crystal & symmetry & case & theory & result \\
\hline
hafnium ditelluride (HfTe₂) & - & neutral vacancy on the tellurium sublattice in a sheet, 36-site supercell & GGA-PBEsol & height between the outermost atoms 3.778 Å; mean outward shift of the defect site's first shell of neighbours 0.400 Å; largest shift of a host atom 0.402 Å \\
germanium diselenide (GeSe₂) & Fdd2 & (100)-oriented surface, 9.8 Å thick layer & GGA-PBE & surface energy 0.25 J/m2 \\